Computed values

Ti at the coincidence interface of Cu(111) with Ta-terminated WC-type TaN(0001), one solute atom per 0.66 nm², matched at 4:3 surface cells, rotated by 30°, TaN strained by -0.6% and -0.6% by DFT (r2SCAN) (remark: not checked against measurements; an idealized interface, with no sites tried inside the TaN; the host has moments that may be an artifact; the conductor would break within itself first) -> surface segregation energy, substitutional solute in bulk Cu to the TaN fracture surface, negative if bound -0.38 eV
Cu (fcc) sigma-9 (221)[1-10] symmetric tilt boundary containing In, solute concentration at the boundary of 1 atom/0.77 nm² by DFT (r2SCAN) (remark: not checked against measurements) -> energy change on moving the solute from a substitutional site in bulk Cu to the free-surface site where cleavage leaves it -1.19 eV